1. NbNi4Rh (space group F-43m, no. 216): r²SCAN EFG Vzz (Nb) 0.00 ×10²¹ V/m², EFG Vzz (Ni) 0.15 ×10²¹ V/m², asymmetry parameter of the electric field gradient at Ni 0.00, magnitude of e²qQ/h at the Ni site 0.589 MHz, frequency of the uppermost Ni NQR line 0.295 MHz, EFG Vzz (Rh) 0.00 ×10²¹ V/m²
2. CaCoNb2N4 (space group Cmcm): r²SCAN EFG Vzz (Ca) 2.66 ×10²¹ V/m², asymmetry parameter of the electric field gradient at Ca 0.19, magnitude of e²qQ/h at the Ca site 2.62 MHz, frequency of the uppermost Ca NQR line 0.560 MHz, EFG Vzz (Co) 4.36 ×10²¹ V/m², asymmetry parameter of the electric field gradient at Co 0.32
3. BaCdSbI (space group R-3m): r2SCAN+rVV10 EFG Vzz (Sb) -7.32 ×10²¹ V/m², asymmetry parameter of the electric field gradient at Sb 0.00, magnitude of e²qQ/h at the Sb site 96.1 MHz, frequency of the uppermost Sb NQR line 28.8 MHz, EFG Vzz (I) 0.92 ×10²¹ V/m², asymmetry parameter of the electric field gradient at I 0.00
4. Y2Ru2Sn2C (space group C2/m, no. 12): r²SCAN EFG Vzz (Sn) 14.1 ×10²¹ V/m², asymmetry parameter of the electric field gradient at Sn 0.22, EFG Vzz (C) -3.71 ×10²¹ V/m², asymmetry parameter of the electric field gradient at C 0.25
5. Sr3InTi2O9 (space group P-3m1, no. 164): r²SCAN EFG Vzz (In) -1.69 ×10²¹ V/m², asymmetry parameter of the electric field gradient at In 0.00, magnitude of e²qQ/h at the In site 31.5 MHz, frequency of the uppermost In NQR line 5.25 MHz, EFG Vzz (Ti) 0.47 ×10²¹ V/m², asymmetry parameter of the electric field gradient at Ti 0.00
6. CuIn3 (space group Pnma, no. 62): r²SCAN EFG Vzz (Cu) 0.63 ×10²¹ V/m², asymmetry parameter of the electric field gradient at Cu 0.81, magnitude of e²qQ/h at the Cu site 3.33 MHz, frequency of the uppermost Cu NQR line 1.84 MHz
7. C15 DyMn2: r²SCAN EFG Vzz (Mn) -2.04 ×10²¹ V/m², asymmetry parameter of the electric field gradient at Mn 0.95, magnitude of e²qQ/h at the Mn site 16.3 MHz, frequency of the uppermost Mn NQR line 4.34 MHz
8. CaNi2O4 (space group P-1, no. 2): r2SCAN+U EFG Vzz (Ca) -4.32 ×10²¹ V/m², asymmetry parameter of the electric field gradient at Ca 0.25, magnitude of e²qQ/h at the Ca site 4.26 MHz, frequency of the uppermost Ca NQR line 0.908 MHz, EFG Vzz (Ni) -2.58 ×10²¹ V/m², asymmetry parameter of the electric field gradient at Ni 0.75